Simulation summary

r2SCAN meta-GGA predicts that AuCa [Cmcm, no. 63] has a product of resistivity and electron mean free path along the least favourable axis of 20.0 ×10⁻¹⁶ Ω m².

r2SCAN meta-GGA gives ZnCuLa [P-6m2, no. 187] a product of resistivity and electron mean free path along the least favourable axis of 17.8 ×10⁻¹⁶ Ω m².